Computed values

Q: What does r2SCAN with HSE06 band edges give for MgZn₃O₄ (space group Cm)?
A: The p-type doping limit above the VBM is 0.24 eV and the n-type Fermi-level limit below the conduction band edge is -1.55 eV.

Task: estimate the r2SCAN with HSE06 band edges result for CaCrO4 (space group I41/amd) (remark: only lower bounds).
Answer: p-type doping limit above the VBM 1.16 eV and n-type Fermi-level limit below the conduction band edge -1.19 eV

Task: estimate the r2SCAN with HSE06 band edges result for Y₄Ga₂O₉ (space group P2₁/c).
Answer: p-type doping limit above the VBM 1.54 eV and n-type Fermi-level limit below the conduction band edge 0.92 eV

Q: What does r2SCAN with HSE06 band edges give for Ba3AlF9 (space group Pnma) (remark: only lower bounds)?
A: The p-type doping limit above the VBM is 0.38 eV.

Q: What does r2SCAN with HSE06 band edges give for Ag₂CdZn₃Ga₂S₈ (space group P1)?
A: The p-type doping limit above the VBM is 0.68 eV and the n-type Fermi-level limit below the conduction band edge is 0.71 eV.

Task: estimate the r2SCAN with HSE06 band edges result for La2SiO5 (space group C2/c) (remark: only lower bounds).
Answer: p-type doping limit above the VBM 1.37 eV and n-type Fermi-level limit below the conduction band edge 0.82 eV

Q: What does r2SCAN+rVV10 with HSE06 band edges give for Zn2TeSe (space group I-42d)?
A: The p-type doping limit above the VBM is -0.48 eV and the n-type Fermi-level limit below the conduction band edge is 0.21 eV.

Q: What does r2SCAN with HSE06 band edges give for Al₈SbAs₇ (space group F4̄3m)?
A: The p-type doping limit above the VBM is -0.33 eV and the n-type Fermi-level limit below the conduction band edge is -0.70 eV.

Task: estimate the r2SCAN+rVV10 with HSE06 band edges result for CaYCuTeSe2 (space group Cmcm).
Answer: p-type doping limit above the VBM 0.28 eV and n-type Fermi-level limit below the conduction band edge 0.61 eV

Q: What does r2SCAN with HSE06 band edges give for cuspidine-type Pr₄Ga₂O₉?
A: The p-type doping limit above the VBM is 1.27 eV and the n-type Fermi-level limit below the conduction band edge is 0.91 eV.

Q: What does r2SCAN+rVV10 with HSE06 band edges give for AgIn₃P₂Te₂ (space group P4̄m2)?
A: The p-type doping limit above the VBM is 0.01 eV and the n-type Fermi-level limit below the conduction band edge is 0.14 eV.

Task: estimate the r2SCAN+rVV10 with HSE06 band edges result for HgGa4As4Se (space group R3m).
Answer: p-type doping limit above the VBM 0.53 eV and n-type Fermi-level limit below the conduction band edge 0.06 eV

Task: estimate the r2SCAN with HSE06 band edges result for monoclinic double perovskite Sr₂CaMoO₆ (remark: only lower bounds).
Answer: p-type doping limit above the VBM 1.97 eV and n-type Fermi-level limit below the conduction band edge -0.55 eV

Task: estimate the r2SCAN with HSE06 band edges result for pyrite-type GeN₂.
Answer: p-type doping limit above the VBM -0.66 eV and n-type Fermi-level limit below the conduction band edge 1.06 eV

Task: estimate the r2SCAN with HSE06 band edges result for CoSb2-type RhP₂.
Answer: p-type doping limit above the VBM -1.10 eV and n-type Fermi-level limit below the conduction band edge -0.85 eV

Q: What does r2SCAN with HSE06 band edges give for Li₂ZnSnSe₄ (space group Pc)?
A: The p-type doping limit above the VBM is 0.57 eV and the n-type Fermi-level limit below the conduction band edge is 0.72 eV.

Q: What does r2SCAN with HSE06 band edges give for Ra₂In₂O₅ (space group Ima2)?
A: The p-type doping limit above the VBM is 0.42 eV and the n-type Fermi-level limit below the conduction band edge is -0.59 eV.

Q: What does r2SCAN with HSE06 band edges give for Zn₂GaO₂N (space group Cmc2₁)?
A: The p-type doping limit above the VBM is 2.25 eV and the n-type Fermi-level limit below the conduction band edge is -0.77 eV.

Task: estimate the r2SCAN with HSE06 band edges result for AgCuHgGeS₄ (space group I4̄) (remark: only lower bounds).
Answer: p-type doping limit above the VBM 0.54 eV and n-type Fermi-level limit below the conduction band edge 0.13 eV

Task: estimate the r2SCAN with HSE06 band edges result for Y2(CN2)3 (space group C2/m).
Answer: p-type doping limit above the VBM 1.19 eV and n-type Fermi-level limit below the conduction band edge -0.19 eV

Q: What does r2SCAN with HSE06 band edges give for double perovskite La₂MgGeO₆?
A: The p-type doping limit above the VBM is 1.25 eV and the n-type Fermi-level limit below the conduction band edge is 2.06 eV.

Task: estimate the r2SCAN with HSE06 band edges result for AgPS (space group Pnma).
Answer: p-type doping limit above the VBM -0.71 eV and n-type Fermi-level limit below the conduction band edge 0.07 eV

Q: What does r2SCAN+rVV10 with HSE06 band edges give for InAl₂As₃ (space group Cc)?
A: The p-type doping limit above the VBM is -0.35 eV and the n-type Fermi-level limit below the conduction band edge is -0.14 eV.

Q: What does r2SCAN with HSE06 band edges give for Cu₂GaBS₄ (space group I4̄)?
A: The p-type doping limit above the VBM is -0.28 eV and the n-type Fermi-level limit below the conduction band edge is 1.87 eV.